First-principles data

Crystal  Symmetry  System  Method  Remark  Result
gaseous VCl3(NMe2)  -  name: trichloro(dimethylamido)vanadium  binary-encounter-Bethe (BEB) theory on G0W0 levels//ωB97X-D3(BJ)  not checked against measurements  total cross section for ionization by electron impact at 70 eV 22.0 Å²; total cross section for ionization by electron impact at 100 eV 21.3 Å²; total cross section for ionization by electron impact at 200 eV 16.9 Å²; total cross section for ionization by electron impact at 500 eV 9.92 Å²; total cross section for ionization by electron impact at 1000 eV 6.01 Å²
AlN  -  silicon–sulfur defect pair (SiAl–SN), charge 0, C1 but nearly Cs symmetry  RPBE at r²SCAN's lattice  -  average distance between the defect Si atom and 3 neighboring N atoms 1.820 Å
cubic BN  -  substitutional lanthanum on the boron site (LaB), charge +2, no free-carrier scattering, 1e20 defects/cm³  r²SCAN + T-matrix and Boltzmann transport  this method missed its lab check on dopants that give free carriers; the defect's scattering is probably a little low  loss of lattice thermal conductivity (LTC) at room temperature 70 %; added lattice thermal resistivity Δ(1/κ$_{L}$) at room temperature 2.9 m K/kW
a-InZnO (In:Zn = 2:1)  -  O atom (neighbours Zn at 1.97 Å (which has 4 O), In at 2.15 Å (4 O), In at 2.22 Å (6 O), In at 2.34 Å (6 O); 2.69 Å from the defect) at an O vacancy (charge +2; the missing O was bonded to 3 In; nearest metals In at 2.0 Å, In at 2.5 Å, In at 3.4 Å, In at 3.5 Å and In at 3.7 Å)  r²SCAN with a full core hole  such values missed their lab check; a learned potential made the glass  change in oxygen K-edge X-ray absorption onset energy from that of the same atom without the defect -0.68 eV; O K-edge absorption centroid shift relative to the same atom without the defect -0.01 eV
monoclinic ZrO$_{2}$  #14  scandium–germanium defect pair (ScZr–GeZr), charge 0, spin 1/2, about C1 symmetry, nucleus: Zr with 7 O at 2.04 to 2.33 Å, 2.17 Å from the atom with the most spin  PBEsol on HSE06 geometries  a lower, rearranged state exists; the isotropic part is numerically unsure by about 3 MHz; the isotropic part lacks core polarization  a$_{iso}$(⁹¹Zr) 8.94 MHz
ZrF$_{4}$ (β polymorph), ($\bar{1}$11) surface  -  ligand transfer F* + B(CH3)3 → CH3* + BF(CH3)2, which hands CH3 to a top Zr atom (originally bonded to 6 F), 1.80 nm² cell  transition-state theory on rev-vdW-DF2//r²SCAN+rVV10  r2SCAN+rVV10 missed its lab check on barriers; a lower path may exist; the products lie above the transition state  common logarithm of the reaction frequency per free site in s⁻¹ at 150 °C, gas supplied at 1 Torr -10.7; common logarithm of the reaction frequency per free site in s⁻¹ at 250 °C, gas supplied at 1 Torr -8.7; common logarithm of the reaction frequency per free site in s⁻¹ at 350 °C, gas supplied at 1 Torr -7.3; log10 k$_{ads}$→TS (s⁻¹) at 150 °C, adsorbed state as reactant -2.0; log10 k$_{ads}$→TS (s⁻¹) at 250 °C, adsorbed state as reactant 0.4; log10 k$_{ads}$→TS (s⁻¹) at 350 °C, adsorbed state as reactant 2.0
isolated AlN(0001) slab of 7 cation planes built from the P6_3mc wurtzite phase  -  2×2 cell, with 3 × (OH⁻ added on the positive face and H⁺ added on the negative face), doped with 1 In for Al per 33 Å² cell, dopants in the outermost cation layer at the polarization's positive face  LDA on r²SCAN+rVV10 geometries  the same calculation in r2SCAN+rVV10 missed its lab check  In segregation energy from the middle of the slab, negative values favourable -1.033 eV per In
O vacancy near the Al$_{2}$O$_{3}$/Ga-terminated GaAs(001) interface  -  0.1 Å into the amorphous Al2O3 from interface 2, the lower cation-terminated (001) face of GaAs against Al2O3, at a site bonded to 1 Al + 2 Ga  TASK  one site in one model; the same calculation in HSE06 missed its lab check  (0/-1) charge transition level above the VBM of GaAs 1.43 eV
Zn substituting for one Ru atom at a depth of 0.3 Å in Ru(10$\bar{1}$1)  -  -  BEEF-vdW on rescaled rev-vdW-DF2 geometries  the same calculation in rev-vdW-DF2 missed its lab check on pure metals  substitutional formation energy E$_{form}$ (Zn supplied by solid zinc, Ru removed to solid ruthenium) -0.71 eV; energy of segregation from the corresponding site 4.4 Å deep to this site (negative if favorable) -1.14 eV
a single Fe adatom at a B step (with a triangular microfacet) of Cu(111)  -  -  r²SCAN+rVV10  this method missed its lab check on barriers  hopping activation energy on the upper side of the step, on the terrace 0.051 eV; E$_{a}$ for hopping along the step foot 0.433 eV; energy barrier for an adatom at the upper step edge to hop down to the lower terrace 0.680 eV; saddle-point energy for hopping down the step relative to the terrace-diffusion saddle point 0.645 eV; exchange barrier for interlayer transport down the step, measured from the upper-edge site 0.159 eV; additional step-edge barrier for exchange descent, taken as descent saddle energy minus terrace saddle energy 0.124 eV
gaseous CoCl2(NH3)  -  name: amminedichlorocobalt  G0W0@ωB97X-D3(BJ)//ωB97X-D3(BJ)  not checked against measurements  binding energy of occupied level 19 counted down from the HOMO, degenerate levels counted once 18.9 eV; binding energy of occupied level 20 counted down from the HOMO, degenerate levels counted once 23.8 eV; binding energy of occupied level 21 counted down from the HOMO, degenerate levels counted once 30.1 eV
WSe$_{2}$ (4 layers, AbA BcB CaC BcB from bottom to top)  -  sites lettered from the bottom, anions in capitals  rev-vdW-DF2  not checked against measurements; sensitive to the choice of valence shells  interlayer binding energy per unit area per interface 22.45 meV/Å²
Cs adatom on a free-standing 1H-WS$_{2}$ monolayer with a nearest-neighbour S divacancy in the top layer  -  -  RPBE on r²SCAN+rVV10 geometries  not checked against measurements  crossing barrier from the upper face to the lower face, with the landed adatom as initial state 13.62 eV; bottom-to-top penetration barrier (E$_{b}$) from the as-landed adsorbed state 13.38 eV
HfO$_{2}$/SiO$_{2}$ on a (001)-oriented silicon substrate  -  model's 18 Hf atoms bonded to six O in the amorphous HfO2 in a stack  PBEsol on HSE06 geometries  atoms' shifts narrowly missed their lab check; one small model of the interface; the frozen core made Hf's shifts 21% too large in test molecules  mean initial-state Hf 4f binding energy shift relative to the average in the amorphous HfO$_{2}$ interior -0.05 eV; minimum Hf 4f binding-energy shift in the initial-state approximation, referenced to the mean line inside the amorphous HfO$_{2}$ layer -0.41 eV; upper end of the range of initial-state Hf 4f binding-energy shifts from the average line inside the a-HfO$_{2}$ 0.22 eV
HfZrO$_{4}$  #7  nitrogen–nitrogen defect pair (NO–NO), polar orthorhombic phase, Hf and Zr in alternate (001) planes, charge +3, spin 1/2, on the O site with 2 Hf and 1 Zr at a mean 2.11 Å and the O site with 2 Hf and 2 Zr at a mean 2.19 Å, about C1 symmetry, nucleus: O with 2 Zr at 2.14 to 2.31 Å and 2 Hf at 2.19 Å, 4.39 Å from the atom with the most spin  r²SCAN on HSE06 geometries  -  ¹⁷O NQCC -0.75 MHz; site spin magnetisation (Voronoi-cell integration) 0.008 electrons
GaAs  #216  Cd_Ga at the Ga core of the 90° Shockley partial dislocation, Burgers vector 1/6⟨112⟩, line along ⟨110⟩, glide plane (111), core structure: glide set, with the double-period reconstruction, one defect per 16.0 Å of line  HSE06 on r²SCAN geometries  the same calculation in r2SCAN missed its lab check in Si; includes the potential of a charged line, which depends on the cell  dislocation binding energy with the Fermi level at the middle of the band gap, positive if attractive, defect charge -1 in the bulk and +1 at the dislocation core 0.42 eV; binding energy to the dislocation in charge state -1 (positive = attractive) 0.22 eV
Hf$_{0.5}$Zr$_{0.5}$O$_{2}$ in the antipolar orthorhombic phase, space group Pbca (No. 61)  -  clamped to the polar phase's (011) plane at 0% biaxial strain, in its own lowest orientation, one quasi-random Hf16Zr16O64 cell  r²SCAN+rVV10  -  volume/cation 33.35 Å3; σ$_{in}$-plane, mean (+ tensile, − compressive) 1.0 GPa
A-type La$_{2}$O$_{3}$  -  substitutional cobalt on the lanthanum site (CoLa), net spin 3 μB at charge -1 and 2 μB at charge -2, in a metastable form at charge -1  DD-r²SCAN  it has rearranged away from the named sites; such values missed their lab check  vertical photoionization energy for electron emission from charge state -2 3.10 eV
bare θ-TaN(0001), ending in Ta  -  N atom (in C4H12NSi; bonded to 2 C and Si, and to Ta of the surface) of reacted SiMe2(NMe2)2 (split into C4H12NSi (on Ta) and C2H6N (on Ta)), coverage 1.12 per nm²  RPBE ΔSCF on r²SCAN+rVV10 geometries  its lab check passed, but had no case like this; the surface is metastable, as it has a lower form; other products may be lower  N 1s core-level binding energy (CLBE, Fermi-level reference, aligned to one measured peak) 399.07 eV; N 1s binding energy shift relative to the substrate peak 1.05 eV
SiH$_{3}$SiH$_{2}$* on Si-terminated tetragonal MoSi$_{2}$(112) with Cl* preadsorbed at 4.8 nm⁻²  -  1.24 nm² cell  r²SCAN+rVV10//rev-vdW-DF2  the same calculation in rev-vdW-DF2 missed its lab check on clean surfaces; the surface itself rearranges; the layer rearranges into a higher form than its reference, and a lower one may exist  formation energy relative to SiH$_{4}$(g) and H$_{2}$(g) -0.40 eV; shift in adsorption energy vs. the clean surface (positive if weaker) 0.56 eV
cubic diamond (C)  -  silicon–nitrogen defect pair (SiC–NC), charge 0, spin 1/2, about Cs symmetry, nucleus: C with 4 C at 1.53 to 1.55 Å, 2.34 Å from the atom with the most spin, mean of 2 alike  r²SCAN on HSE06 geometries  -  site spin magnetisation (Voronoi-cell integration) 0.032 electrons
Li interstitial defect near the interface between SiO$_{2}$ and the underlying Si$_{3}$N$_{4}$  -  3.2 Å into the amorphous SiO2 from interface 2, bonded to 3 O at charge +1, Fermi level at the VBM of amorphous Si3N4, against bcc Li  HSE06 hybrid DFT  one site in one model; a hybrid's energy for a metal is a doubtful reference; not checked against measurements  formation energy, charge state +1 -3.38 eV
amorphous In-Ga-Zn oxide (In:Ga:Zn = 3:1:1)  -  In atom (bonded to 6 O at 2.07 to 2.33 Å), defect-free, quenched sample 5  r²SCAN with semicore states  such values missed their lab check, which had only other elements; a learned potential made the glass  ¹¹⁵In quadrupolar coupling constant C_Q -281 MHz
ScF$_{3}$(100) (6-fold coordinated site)  -  reaction Sc* + F* + CH3OH(g) → Sc(OCH3)* + HF(g) at a top Sc atom (originally bonded to 6 F), 1.62 nm² cell  RPBE//r²SCAN+rVV10  not checked against measurements  reaction energy of the ligand's uptake 0.66 eV